Q: What does GW (G0W0@r2SCAN) give for AgTa(PO4)2 (C2/m)?
A: The calculated minimum direct band gap is 5.25 eV, the QP renormalization factor Z_VBM is 0.79, the Z factor at the conduction band edge is 0.81, the calculated band gap with SOC is 5.11 eV and the calculated lowest direct energy gap with spin–orbit effects is 5.12 eV.

Q: What does DFT-r2SCAN give for AgMn(SeO₄)₂ (P1̄)?
A: The B0 is 38 GPa.

Task: estimate the DFT-r2SCAN result for the Nb-V-W compound NbV₃W (C2/m).
Answer: C46 -21.3 GPa

Task: estimate the DFT-r2SCAN result for KNaWO2F4 (P4/nmm).
Answer: minimum tungsten–oxygen bond distance d_min 1.76 Å, minimum tungsten–fluorine bond distance d_min 1.93 Å, minimum sodium–oxygen bond distance d_min 2.25 Å and minimum potassium–fluorine bond distance d_min 2.88 Å

Task: estimate the DFT-r2SCAN result for ordered SrHf₀.₅Zr₀.₅As₂ (P2/m).
Answer: mean atoms-in-molecules (AIM) basin volume for Sr 19.0 Å³, mean atoms-in-molecules (AIM) basin volume for Hf 14.7 Å³, mean atoms-in-molecules (AIM) basin volume for Zr 14.8 Å³ and mean atoms-in-molecules (AIM) basin volume for As 32.8 Å³

Q: What does r2SCAN+U give for the thallium titanium fluoride TlTiF₄ (C2/c)?
A: The volume per atom is 16 Å³/atom.

Task: estimate the DFT-r2SCAN result for the calcium iridium gallium germanide CaIr₂GaGe (P4/nmm).
Answer: unsigned quadrupole coupling constant (QCC) of Ga 5.84 MHz, highest Ga NQR frequency 2.92 MHz, electric field gradient Vzz at Ge -5.36 ×10²¹ V/m², electric field gradient asymmetry η at the germanium nucleus 0.00, unsigned quadrupole coupling constant (QCC) of Ge 25.4 MHz and highest Ge NQR frequency 4.23 MHz

Q: What does r2SCAN+rVV10 give for C₃₂H₂₄Br₄N₈O₁₀Zn (P1̄)?
A: The 2p-projected electron count per N site in the occupied bands is 3.4, the occupied N 2p band centre relative to the VBM is -3.90 eV, the 1s-projected electron count per H site in the occupied bands is 0.6, the occupied H 1s band centre relative to the VBM is -6.20 eV, the 4p-projected electron count per Br site in the occupied bands is 5.0 and the occupied Br 4p band centre relative to the VBM is -2.37 eV.

Q: What does DFT-r2SCAN give for Ce₃Si₂S₈Cl (C2/c)?
A: The 5d-projected electron count per Ce site in the occupied bands is 1.6, the 4f-projected electron count per Ce site in the occupied bands is 1.2, the occupied Ce 4f band centre relative to the VBM is -0.22 eV, the 3p-projected electron count per Si site in the occupied bands is 2.1, the 3p-projected electron count per S site in the occupied bands is 4.6 and the occupied S 3p band centre relative to the VBM is -3.14 eV.

Q: What does DFT-r2SCAN give for the lithium calcium bismuth fluoride LiCaBiF₆ (P3̄1c)?
A: The electric field gradient Vzz at F is 5.43 ×10²¹ V/m² and the electric field gradient asymmetry η at the fluorine nucleus is 0.41.

Task: estimate the r2SCAN+rVV10 result for the thulium telluride TmTe₂ (P4/nmm).
Answer: intensity reflection coefficient at 450 nm 34 %, intensity reflection coefficient at 550 nm 25 %, intensity reflection coefficient at 633 nm 30 % and intensity reflection coefficient at 650 nm 31 %

Q: What does r2SCAN+rVV10 give for Bi₃SBr₇ (P3m1)?
A: The minimum bismuth–sulfur bond distance d_min is 2.70 Å and the minimum bismuth–bromine bond distance d_min is 2.88 Å.

Task: estimate the DFT-r2SCAN result for the Hf-Ni-Ru compound Hf₃Ni₂Ru (P4/mmm).
Answer: average Bader charge of Hf 1.46 e, average Bader charge of Ni -1.38 e and average Bader charge of Ru -1.63 e

Q: What does DFT-HSE06 give for ordered CaNi₂Sb₀.₅As₁.₅ (P4̄m2)?
A: The calculated bandgap is 0.0 eV.

Task: estimate the DFT-r2SCAN result for the Ru-Cu-Zn-Ga compound RuCuZnGa (F4̄3m).
Answer: average Bader charge of Ru -0.69 e, average Bader charge of Cu -0.01 e, average Bader charge of Zn 0.33 e and average Bader charge of Ga 0.37 e

Task: estimate the DFT-r2SCAN result for the Mo-Ni-Rh compound MoNi₂Rh (Pmmn).
Answer: partial DOS of Mo 4d states at EF per eV and Mo atom 1.10, partial DOS of Ni 3d states at EF per eV and Ni atom 0.75 and partial DOS of Rh 4d states at EF per eV and Rh atom 0.69

Task: estimate the DFT-r2SCAN result for ordered Mg₀.₅Zn₀.₅Cu₂In (P4/mmm).
Answer: average Bader charge of Mg 1.59 e, average Bader charge of Cu -0.45 e, average Bader charge of Zn 0.21 e and average Bader charge of In -0.01 e

Q: What does r2SCAN+rVV10 give for the rubidium yttrium hafnium sulfide Rb₂Y₂HfS₆ (C2/m)?
A: The 4p-projected electron count per Rb site in the occupied bands is 6.0, the occupied Rb 4p band centre relative to the VBM is -10.18 eV, the 4d-projected electron count per Y site in the occupied bands is 1.8, the 5d-projected electron count per Hf site in the occupied bands is 2.5, the 3p-projected electron count per S site in the occupied bands is 4.8 and the occupied S 3p band centre relative to the VBM is -1.68 eV.

Q: What does r2SCAN+rVV10 give for the potassium sodium thallium chloride KNa₂Tl₃Cl₆ (C2/m)?
A: The electron DOS effective mass is 1.5 m0, the NC (300 K) is 4.7e+19 per cm³, the energy separation between the two lowest conduction bands is 0.26 eV, the valence-band hole effective mass is 1.4 m0, the hole density-of-states effective mass is 1.6 m0 and the effective density of states at the valence band edge at 300 K is 5e+19 per cm³.

Task: estimate the DFT-r2SCAN result for the Ba-Ag-In compound Ba₃Ag₄In₄ (Immm).
Answer: hyperbolic window width 0.00 eV and average interband contribution to Im(ε) in the 800–2500 nm range 37

Q: What does DFT-r2SCAN give for LaCo2AlC (Cmcm)?
A: The unsigned quadrupole coupling constant (QCC) of Co is 30.9 MHz, the highest Co NQR frequency is 6.16 MHz, the electric field gradient Vzz at Al is 2.51 ×10²¹ V/m², the electric field gradient asymmetry η at the aluminum nucleus is 0.46, the unsigned quadrupole coupling constant (QCC) of Al is 8.91 MHz and the highest Al NQR frequency is 2.58 MHz.

Task: estimate the DFT-r2SCAN result for Ba₃Br₂F₄ (I4/mmm).
Answer: electron DOS effective mass 0.68 m0, NC (300 K) 1.4e+19 per cm³, energy separation between the two lowest conduction bands 0.13 eV, valence-band hole effective mass 2.4 m0, hole density-of-states effective mass 6.3 m0 and effective density of states at the valence band edge at 300 K 4e+20 per cm³

Q: What does DFT-r2SCAN give for the rubidium potassium lead fluoride Rb₂KPbF₈ (P2/m)?
A: The net spin magnetic moment including spin–orbit interaction is 1.00 μB per formula unit.

Q: What does DFT-r2SCAN give for the lanthanum palladium sulfide LaPd₄S₂ (P4₂/mnm)?
A: The average interband contribution to Im(ε) in the 800–2500 nm range is 13.